Calculated properties

Task: estimate the RPBE ΔSCF on r²SCAN+rVV10 geometries result for a Br atom (in Br3Si; bonded to Si; one of 2 alike) of reacted SiBr4 (split into Br3Si (on Al and Ni) and Br (on Al and Ni)) on clean NiAl(110) (θ = 1.08 nm⁻²) (remark: its lab check passed, but had no case like this; other products may be lower).
Answer: Br 3d5/2 core-electron binding energy (CEBE) from E_F on a scale anchored to one measured line 69.28 eV

Q: What does r²SCAN ΔSCF on r²SCAN+rVV10 geometries give for a Br atom (bonded to 2 Ru of the surface; one of 2 alike) of reacted Br2 (split into 2 × Br (on Ru)) on clean RuAl(110) (θ = 1.00 nm⁻²) (remark: its lab check passed, but had no case like this; other products may be lower)?
A: The Br 3d5/2 core-electron binding energy (CEBE) from E_F on a scale anchored to one measured line is 69.00 eV.

Q: What does r²SCAN ΔSCF on r²SCAN+rVV10 geometries give for a Br atom (bonded to 3 F, and to O of the surface) of intact adsorbed BrF3 on hydroxylated α-Al₂O₃(0001) (15.3 bridging OH/nm²) (θ = 0.73 nm⁻²) (remark: its lab check passed, but had no case like this; less sure, as electrons probably drifted into a level that the hole pulls down)?
A: The Br 3d5/2 core-electron binding energy (CEBE) from the adsorbate-free substrate's vacuum level on a scale anchored to one measured line is 78.10 eV.

Q: What does PBEsol ΔSCF on r²SCAN+rVV10 geometries give for a Br atom (bonded to Hf, and to W of the surface; one of 2 alike) of intact adsorbed HfBr4 on bare W(110) (coverage 0.88 per nm²) (remark: its lab check passed, but had no case like this; at best metastable, as a reacted form is lower)?
A: The Br 3d5/2 core-electron binding energy (CEBE) from E_F on a scale anchored to one measured line is 69.28 eV.

Q: What does PBEsol ΔSCF on r²SCAN+rVV10 geometries give for a Br atom (bonded to Hf, and to Ru of the surface) of intact adsorbed HfBr4 on (0001) face of ruthenium with 25% of its hcp hollows filled by oxygen in a 2×2 superstructure (θ = 0.99 nm⁻²) (remark: its lab check passed, but had no case like this; partly dissociated, with a bond stretched by over 18%; a bond of the surface opens)?
A: The Br 3d5/2 core-electron binding energy (CEBE) from E_F on a scale anchored to one measured line is 69.07 eV.

Q: What does PBEsol ΔSCF on r²SCAN+rVV10 geometries give for a Br atom (in Br3Si; bonded to Si, and to Ni of the surface) of reacted SiBr4 (split into Br3Si (on Ni and Si) and Br (on Si)) on bare, unpassivated NiSi(010) (space group No. 62, Pnma setting, b shortest) (θ = 0.89 nm⁻²) (remark: its lab check passed, but had no case like this; the thin slab distorts; the surface is metastable, as it has a lower form; other products may be lower)?
A: The Br 3d5/2 core-electron binding energy (CEBE) from E_F on a scale anchored to one measured line is 69.68 eV.

Q: What does r²SCAN ΔSCF on r²SCAN+rVV10 geometries give for a Br atom (bonded to Si of the surface; one of 2 alike) of reacted Br2 (split into 2 × Br (on Si)) on Si(100)-(2×1), with one H on each dimer atom (coverage 0.85 per nm²) (remark: its lab check passed, but had no case like this; other products may be lower)?
A: The Br 3d5/2 core-electron binding energy (CEBE) from the adsorbate-free substrate's vacuum level on a scale anchored to one measured line is 74.07 eV.

Task: estimate the PBEsol ΔSCF on HSE06 geometries result for an added Br atom (bonded to 1 Si at 2.24 Å; 0.4 Å into the amorphous SiO2 from the Si/SiO2 interface at the channel's upper face) at a Si dangling bond (backed by two Si and one O) with added Br (charge 0; 0.2 Å into the Si from the Si/SiO2 interface at the channel's upper face) in a stack of HfO2/SiO2 on Si(001) (remark: atoms' shifts narrowly missed their lab check; one small model of the interface).
Answer: Br 3d5/2 core-level binding energy referenced to the Si VBM, calibrated against one measured line 69.03 eV